DFT results

IrCo₅(010) (Cm, no. 8), 5.1 Å slab by DFT-HSE06 → calculated energy band gap 0.00 eV
Ir₂Rh(100) (I4/mmm, no. 139), 5.4 Å slab by EV93 → calculated energy band gap 0.00 eV
AgCu₈(0001) (R3̄, no. 148), 12.5 Å slab by DFT-HSE06 → calculated energy band gap 0.00 eV
Nb2Co2In (P4/mbm) by r²SCAN+rVV10 → calculated energy band gap 0.00 eV
YAgS2, (001) film, about 12 Å thick (on the ordered crystal's own axes), with O for the outermost S by HISS → calculated energy band gap 2.14 eV
Zr2O (P-3m1), (11-20) surface, 8.2 Å film by HSE12 → calculated energy band gap 0.00 eV
IrBiS (P2₁3, no. 198) by GW (G0W0@r²SCAN) → calculated energy band gap 1.46 eV
Nb₂Pt (I4/mcm, no. 140) by DFT-PBEsol → calculated energy band gap 0.00 eV [observed: Nb2Pt (P42/mnm): band gap 0 eV (a metal, no gap)]
TiNi₂Si₃(101) (I4/mmm, no. 139), 7.3 Å slab by DFT-r2SCAN → calculated energy band gap 0.00 eV
Mg4RhNi (P4/mmm), (110) surface, 11.0 Å film by DFT-HSE06 → calculated energy band gap 0.00 eV
La₃Pd(100) (Pnma, no. 62), 10.8 Å slab by HISS → calculated energy band gap 0.00 eV
Ca4RhAu3 (R-3m) by DFT-HSE06 → calculated energy band gap 0.00 eV
ScZrZn₂(110) (P4/mmm, no. 123), 4.6 Å slab by DFT-HSE06 → calculated energy band gap 0.00 eV
Cu2MgSnSTe3 (Cm) by DFT-r2SCAN → calculated energy band gap 0.41 eV
CaPdAuGa₂(100) (P4/nmm, no. 129), 8.4 Å slab by DFT-HSE06 → calculated energy band gap 0.00 eV
Zn₃Al(110) (P4/mmm, no. 123), 5.9 Å slab by DFT (LDA) → calculated energy band gap 0.00 eV
Fe₂Nb₂O₇ (C2/m, no. 12) by DFT-HSE06 → calculated energy band gap 1.14 eV
MgBiO₃(112̄0) (R3̄, no. 148), 8.4 Å slab by DFT-HSE06 → calculated energy band gap 2.15 eV
FePd8 (I4/mmm), (110) surface, 11.6 Å film by BEEF-vdW → calculated energy band gap 0.00 eV
PtNi₂Ga(100) (I4̄m2, no. 119), 3.7 Å slab by DFT (LDA) → calculated energy band gap 0.00 eV
Al₂YBiO₆ (Cm, no. 8) by DFT-r2SCAN → calculated energy band gap 2.99 eV
Rh3Ga2S2 (R-3m) by PBEsol+DMFT → calculated energy band gap 0.00 eV
ordered Mg₀.₂₅Cd₀.₇₅S₀.₇₅Se₀.₂₅(112̄0) (P3m1, no. 156), 6.2 Å slab by DFT-HSE06 → calculated energy band gap 3.03 eV
NbPd₂(110) (I4/mmm, no. 139), 9.4 Å slab by SCAN+rVV10 → calculated energy band gap 0.00 eV